{"formula": "elementary step C2H5(ad) → CH3(ad) + CH2(ad) on ε-TaN(10-11) terminated by N atoms", "xc": "rev-vdW-DF2", "remark": "not checked against measurements", "reaction energy (each species adsorbed separately) [eV]": -0.38}
{"formula": "amorphous SiO2 with an areal OH density of 4.1 groups/nm²", "case": "reaction O-H* + (O)2WCl3* → (O)3WCl2* + HCl (later ligand exchange; following O-H* + WCl5 → O-WCl4* + HCl and then O-H* + O-WCl4* → (O)2WCl3* + HCl; the grafted W is bonded to two O of the surface), 1.45 nm² surface cell", "xc": "rev-vdW-DF2//r2SCAN+rVV10", "remark": "not checked against measurements; may be largely strain; one patch of a glass that a learned potential made", "reaction energy (to the separated products) [eV]": 1.12, "reaction energy (to the adsorbed products, before desorption) [eV]": 0.77, "desorption energy of the gaseous product [eV]": 0.35}
{"formula": "O2 adsorbed at the bare (-111) face of monoclinic ZrO2", "case": "non-dissociative adsorption, θ = 0.75 nm⁻²", "xc": "r2SCAN+rVV10", "deformation energy of the surface [eV]": 0.01, "deformation energy of the adsorbate [eV]": 0.00, "interaction energy of the deformed adsorbate and surface [eV]": -0.29, "nonlocal dispersion term of the adsorption energy [eV]": -0.12, "zero-point energy change on adsorption [eV]": 0.03, "highest harmonic wavenumber of the adsorbate [cm-1]": 1598}
{"formula": "zircon-type HfSiO4", "case": "oxygen–hafnium divacancy, ground-state configuration in each charge state", "xc": "HSE06", "remark": "not checked against measurements", "lowest principal value of the elastic dipole (positive if it expands the crystal) (charge -2, Fermi level at the valence band top) [eV]": 8.5, "middle principal value of the elastic dipole (positive if it expands the crystal) (charge -2, Fermi level at the valence band top) [eV]": 12.2, "highest principal value of the elastic dipole (positive if it expands the crystal) (charge -2, Fermi level at the valence band top) [eV]": 25.2}
{"formula": "substrate-free alpha-Al2O3 film (R-3c corundum) with (01-12) orientation and 8 layers of cations", "case": "indexing cell 4.8 Å × 4.8 Å × 13.0 Å, H2O uptake of 1 per 24 Å² per side", "xc": "r2SCAN+rVV10", "remark": "not checked against measurements", "spacing between cation layers 1 and 2 (counted from the surface, mean of both faces) [Å]": 1.423, "spacing between cation layers 2 and 3 (counted from the surface, mean of both faces) [Å]": 2.074, "spacing between cation layers 3 and 4 (counted from the surface, mean of both faces) [Å]": 1.412, "spacing between cation layers 4 and 5 (counted from the surface, mean of both faces) [Å]": 2.058}
{"formula": "aqueous cleavage of the Ge-O bond of Ge(OH)3-OSiH3 (a cluster model of SiGe's oxide) by NH2OH (by its O)", "case": "associative pathway, 3 additional explicit waters, etchant concentration 1 mol/L", "xc": "ωB97M-V/SMD//B3LYP-D4", "remark": "this method missed its lab check", "Gibbs energy of the reactant complex relative to the separated reactants (25 °C) [kJ/mol]": 23.6, "Gibbs energy of the first transition state relative to the separated reactants (Ge-O forms, 25 °C) [kJ/mol]": 40.0, "Gibbs energy of the intermediate relative to the separated reactants (adduct, 25 °C) [kJ/mol]": 10.7, "Gibbs energy of the second transition state relative to the separated reactants (Ge-O breaks and H transfer, 25 °C) [kJ/mol]": 60.1, "Gibbs energy of the product complex relative to the separated reactants (25 °C) [kJ/mol]": 24.6}
{"formula": "Si", "case": "interstitial Ru, charge -1, spin 1/2, about D2d symmetry, nucleus: Ru with 10 Si at 2.44 to 2.73 Å, part of the defect and with the most spin", "xc": "r2SCAN on HSE06 geometries", "net spin on the atom (in its Voronoi cell) [electrons]": 0.581}
{"formula": "O2 adsorbed on the Ru(0001) surface", "xc": "detailed balance with unit sticking on RPBE//rev-vdW-DF2", "remark": "the same calculation in rev-vdW-DF2 missed its lab check on binding energies; some starts fell apart, so it may be short-lived", "log10 of the desorption rate constant in s⁻¹ (200 °C)": 12.6, "log10 of the desorption rate constant in s⁻¹ (300 °C)": 13.2, "log10 of the desorption rate constant in s⁻¹ (400 °C)": 13.5}